Simulation summary

Ga₅N₂As₃ [C2], under biaxial strain of -3% in the (100) plane by r²SCAN -> energy relative to the unstrained structure 19.75 meV atom⁻¹, average of the two in-plane principal stresses (tension taken as positive) -6.150 GPa
ZnCd₃O₄ [P4̄3m], uniaxial strain ∥ [001]: +0.75% by GGA-PBE -> energy relative to the unstrained structure 0.077 meV atom⁻¹, applied uniaxial stress (σ > 0 for tension) 0.214 GPa
Sc₅Al₂N₇ [R3̄m], uniaxial strain ∥ [0001]: +2% by PET-MAD-S 1.6 (machine-learned potential) -> energy relative to the unstrained structure 5.678 meV atom⁻¹, applied uniaxial stress (σ > 0 for tension) 8.844 GPa
Sn₃Ge₆Si [R3m], under biaxial strain of +0.5% in the (0001) plane by GFN1-xTB (tight binding) -> energy relative to the unstrained structure 0.467 meV atom⁻¹, average of the two in-plane principal stresses (tension taken as positive) 0.563 GPa
Hf4CrN5 [I4/m], -2% biaxial strain in the (001) plane by GGA-PBEsol (remark: doubtful) -> energy relative to the unstrained structure 20.42 meV atom⁻¹
β-silicon carbide, under biaxial strain of -0.5% in the (111) plane by GGA-PBEsol -> energy relative to the unstrained structure 0.991 meV atom⁻¹, average of the two in-plane principal stresses (tension taken as positive) -3.024 GPa
In2Si2O7 [C2/m], -1% biaxial strain in the (001) plane by PET-MAD-S 1.6 (machine-learned potential) -> energy relative to the unstrained structure 1.629 meV atom⁻¹, average of the two in-plane principal stresses (tension taken as positive) -2.184 GPa
In₄Se₃S [P3m1], under biaxial strain of -1% in the (0001) plane by PBE+D3(BJ) -> energy relative to the unstrained structure 1.451 meV atom⁻¹, average of the two in-plane principal stresses (tension taken as positive) -0.810 GPa
Ge₇Si₃ [R3m], under biaxial strain of -3% in the (0001) plane by GGA-PBEsol (remark: doubtful) -> energy relative to the unstrained structure 24.97 meV atom⁻¹
magnesium metasilicate [C2/m], under biaxial strain of +1% in the (001) plane by MACE-MPA-0 (machine-learned potential) -> energy relative to the unstrained structure 1.288 meV atom⁻¹, average of the two in-plane principal stresses (tension taken as positive) 2.070 GPa
HfZr₃S₂Se₆ [Pm], uniaxial strain ∥ [010]: +3% by GFN1-xTB (tight binding) (remark: doubtful: it relaxed to a cell whose proportions differ from the given one's by over 8%) -> energy relative to the unstrained structure 4.425 meV atom⁻¹, applied uniaxial stress (σ > 0 for tension) 1.927 GPa
Sr₃CuFe₂O₆ [P4/mmm], under biaxial strain of -1.6% in the (001) plane by PET-OMat-S (machine-learned potential) -> energy relative to the unstrained structure 5.820 meV atom⁻¹, average of the two in-plane principal stresses (tension taken as positive) -4.000 GPa
iron chromite [Fd3̄m], +2% (001) biaxial strain, out-of-plane dimension fixed by MACE-MPA-0 (machine-learned potential) -> energy relative to the unstrained structure 10.82 meV atom⁻¹, average of the two in-plane principal stresses (tension taken as positive) 7.500 GPa
CsGaS₂-mC16, under biaxial strain of +1.2% in the (001) plane by PET-OMAD-S (machine-learned potential) -> energy relative to the unstrained structure 0.654 meV atom⁻¹, average of the two in-plane principal stresses (tension taken as positive) 0.284 GPa
NbW₂Mo₂ [Fmm2], under biaxial strain of +0.75% in the (001) plane by MACE-MPA-0 (machine-learned potential) -> energy relative to the unstrained structure 2.591 meV atom⁻¹, average of the two in-plane principal stresses (tension taken as positive) 3.339 GPa
Ca₂WTeO₈ [I4̄], under biaxial strain of -3% in the (100) plane by r²SCAN -> energy relative to the unstrained structure 10.33 meV atom⁻¹, average of the two in-plane principal stresses (tension taken as positive) -3.699 GPa
orthorhombic NiGe [Pnma], -0.75% biaxial strain in the (001) plane by PET-OMAD-S (machine-learned potential) -> energy relative to the unstrained structure 0.903 meV atom⁻¹, average of the two in-plane principal stresses (tension taken as positive) -1.467 GPa
MoSSe [P3̄m1], uniaxial strain ∥ [0001]: +1.5% by PBE+D3(BJ) -> energy relative to the unstrained structure 0.583 meV atom⁻¹, applied uniaxial stress (σ > 0 for tension) 0.840 GPa
Mn₂OSe [P4̄m2], under biaxial strain of -2% in the (001) plane by PET-OMat-S (machine-learned potential) -> energy relative to the unstrained structure 0.302 meV atom⁻¹, average of the two in-plane principal stresses (tension taken as positive) 0.302 GPa
Na₂PtH₆ [Fm3̄m], +3% (001) biaxial strain, out-of-plane dimension fixed by rVV10 -> energy relative to the unstrained structure 3.128 meV atom⁻¹, average of the two in-plane principal stresses (tension taken as positive) 1.655 GPa
FeCoPtNi₅ [P4/mmm], uniaxial strain ∥ [110]: +2.4% by EAM (force field) -> energy relative to the unstrained structure 2.836 meV atom⁻¹, applied uniaxial stress (σ > 0 for tension) 3.099 GPa
Hf₃Ti₃N₄O₆ [Cm], under biaxial strain of -1.2% in the (001) plane by SevenNet-l3i5+D3(BJ) (machine-learned potential) -> energy relative to the unstrained structure 4.283 meV atom⁻¹, average of the two in-plane principal stresses (tension taken as positive) -4.551 GPa
InGa₄P₃As₂ [R3m], +2% (101̄0) biaxial strain, out-of-plane dimension fixed by GFN1-xTB (tight binding) -> energy relative to the unstrained structure 8.808 meV atom⁻¹, average of the two in-plane principal stresses (tension taken as positive) 2.867 GPa
MgZn₃O₄ [Pmm2], under biaxial strain of -1% in the (001) plane by rigid-ion Morse (force field) -> energy relative to the unstrained structure 0.571 meV atom⁻¹, average of the two in-plane principal stresses (tension taken as positive) -0.804 GPa
BiSbSeTe2 [Cm], +2% biaxial strain in the (001) plane by PBE+D3(BJ) -> energy relative to the unstrained structure 4.041 meV atom⁻¹, average of the two in-plane principal stresses (tension taken as positive) 1.020 GPa
HZO [Pc], under uniaxial strain of +1% in the [100] direction, other dimensions fixed by r²SCAN -> energy relative to the unstrained structure 1.227 meV atom⁻¹, applied uniaxial stress (σ > 0 for tension) 3.367 GPa
Bi₂Sb₂S₃Se₃ [R3m], uniaxial strain ∥ [11̄00]: +1% by revPBE+D3 -> energy relative to the unstrained structure 0.513 meV atom⁻¹, applied uniaxial stress (σ > 0 for tension) 0.612 GPa
Fe₂GeS₂Se [Pc], uniaxial strain ∥ [001]: -2.4% by GGA-PBEsol -> energy relative to the unstrained structure 7.731 meV atom⁻¹, applied uniaxial stress (σ > 0 for tension) -7.330 GPa
Cu₂Al₃ [P3̄m1], under biaxial strain of +1.6% in the (0001) plane by PET-OMat-S (machine-learned potential) -> energy relative to the unstrained structure 4.940 meV atom⁻¹, average of the two in-plane principal stresses (tension taken as positive) 3.158 GPa
Ni₄GeSi₃ [Pm], under uniaxial strain of +1.5% in the [001] direction, other dimensions fixed by MACE-MPA-0 (machine-learned potential) -> energy relative to the unstrained structure 1.871 meV atom⁻¹, applied uniaxial stress (σ > 0 for tension) 3.140 GPa
RuPt [R-3m], +1% biaxial strain in the (0001) plane, other dimensions held by PET-MAD-S 1.6 (machine-learned potential) -> energy relative to the unstrained structure 5.792 meV atom⁻¹, average of the two in-plane principal stresses (tension taken as positive) 6.324 GPa
zinc-blende aluminum phosphide, shear strain of +1.5% between the [110] and [001] directions by GFN1-xTB (tight binding) -> energy relative to the unstrained structure 0.724 meV atom⁻¹, τ 0.725 GPa